Relaxed structures from a DFT study of C on O's site next to In on Hf's site in HfO2 (P21/c); on the O site with 3 Hf at a mean 2.08 Å

They can include metastable forms, forms that only their symmetry keeps from distorting, and reference structures, such as a clean host or a free molecule. Many lattices were held, and may come from another functional. Learned potentials proposed many of the starting structures, and made any amorphous part.

A supercell with the defect (1 C, 47 Hf, 1 In and 95 O atoms, net moment 1 μB), relaxed in HSE06:
144
Lattice="-4.2489 10.3633 -5.2169 4.2489 10.3633 5.2169 11.0918 -5.1816 -5.2374" pbc="T T T"
In 7.697 5.185 -9.089
O 6.121 6.546 -7.858
O 6.61 3.813 -7.73
O 6.659 9.076 -7.738
O 8.818 6.428 -7.235
O 8.497 0.924 -7.066
O 8.48 11.277 -7.059
O 3.353 6.052 -7.032
Hf 5.086 4.985 -6.759
Hf 5.071 10.148 -6.762
Hf 7.297 2.391 -6.315
Hf 2.194 7.562 -6.312
Hf 7.28 7.601 -6.339
O 9.009 -1.683 -6.012
O 3.896 3.48 -5.998
O 8.954 3.586 -5.972
O 3.908 8.644 -6.015
O -1.229 8.668 -5.988
O 8.974 8.751 -5.989
O 10.816 -3.852 -5.47
O 10.847 1.262 -5.355
O 10.846 11.604 -5.351
O 5.744 1.263 -5.341
O 0.647 6.429 -5.348
O 5.741 6.444 -5.311
O 10.883 6.431 -5.339
O 0.611 11.631 -5.304
O 5.725 11.61 -5.345
O 6.208 3.931 -5.111
O 1.104 9.107 -5.105
O 6.227 9.088 -5.129
O 8.109 6.8 -4.561
O 8.037 12.05 -4.453
O 8.061 1.703 -4.449
O 2.941 6.889 -4.408
O 2.944 12.081 -4.431
Hf 9.761 7.987 -4.171
Hf 9.716 13.148 -4.159
Hf 9.8 -2.406 -4.131
Hf 4.652 2.8 -4.138
Hf 9.75 2.825 -4.148
Hf -0.453 7.962 -4.137
Hf 4.659 7.969 -4.136
Hf 4.656 13.17 -4.143
Hf -0.412 13.192 -4.027
Hf 6.881 0.213 -3.699
Hf 11.996 0.234 -3.712
Hf 1.772 5.395 -3.7
Hf 6.869 5.396 -3.705
Hf 11.971 5.41 -3.717
Hf 1.799 10.569 -3.695
Hf 6.871 10.564 -3.705
Hf 11.978 10.579 -3.72
Hf 6.874 15.767 -3.708
O 8.585 -0.896 -3.413
O 3.442 4.253 -3.35
O 8.557 4.28 -3.378
O 8.56 9.435 -3.387
O 3.51 9.491 -3.421
C -2.22 12.039 -3.385
O 3.479 14.667 -3.416
O 8.568 14.658 -3.412
O -1.588 9.339 -3.277
O 5.3 1.327 -2.718
O 10.409 1.351 -2.742
O 0.213 6.503 -2.728
O 5.29 6.487 -2.709
O 10.407 6.522 -2.743
O 0.308 11.685 -2.692
O 5.323 11.688 -2.738
O 10.409 11.679 -2.747
O 5.308 16.884 -2.738
O 5.78 -1.331 -2.494
O 0.652 3.844 -2.509
O 5.773 3.839 -2.501
O 10.886 3.865 -2.523
O 0.75 9.026 -2.477
O 5.802 9.008 -2.512
O 10.901 9.033 -2.507
O 0.683 14.213 -2.484
O 5.787 14.204 -2.504
O 7.639 6.102 -1.857
O 12.72 6.078 -1.855
O 7.616 0.88 -1.826
O 2.492 6.003 -1.78
O 2.56 11.238 -1.802
O 7.631 11.248 -1.835
O 2.528 16.427 -1.833
O 2.457 0.876 -1.726
Hf 4.207 -0.202 -1.503
Hf 4.202 4.919 -1.491
Hf -0.924 4.985 -1.518
Hf 9.328 4.975 -1.536
Hf -0.815 10.105 -1.536
Hf 4.244 10.145 -1.532
Hf 9.333 10.141 -1.536
Hf 4.235 15.333 -1.541
Hf -0.909 15.355 -1.519
Hf 1.237 2.424 -1.171
Hf 6.437 2.38 -1.083
Hf 11.524 2.379 -1.113
Hf 1.355 7.543 -1.08
Hf 6.437 7.552 -1.088
Hf 11.559 7.568 -1.093
Hf 1.354 12.725 -1.075
Hf 6.453 12.737 -1.09
Hf 1.328 17.909 -1.101
O 8.149 3.476 -0.801
O 13.199 3.496 -0.818
O 3.075 8.625 -0.818
O 8.14 8.669 -0.778
O 3.051 13.84 -0.807
O 2.991 3.367 -0.678
O 4.869 6.44 -0.112
O 9.993 6.45 -0.125
O 4.893 11.622 -0.131
O 0.143 19.373 0.004
O 0.266 3.917 0.114
O 10.456 3.929 0.101
O 5.384 3.952 0.088
O 0.241 9.094 0.103
O 5.368 9.114 0.108
O 10.462 9.11 0.109
O 0.242 14.272 0.118
O 5.362 14.289 0.112
O 2.064 6.932 0.803
O 7.194 6.893 0.782
O 12.32 6.884 0.777
O 2.089 12.075 0.792
O 7.194 12.063 0.803
O 2.08 17.227 0.761
Hf 3.796 7.992 1.075
Hf 8.898 8.002 1.083
Hf 3.781 13.179 1.055
Hf 6.022 5.409 1.517
Hf 6.007 10.572 1.525
O 2.672 4.419 1.79
O 2.602 9.497 1.79
O 7.713 9.491 1.841
O 2.604 14.669 1.819
O 4.449 11.709 2.442
O 4.464 6.533 2.496
O 4.916 9.04 2.694
Hf 3.32 10.142 3.657
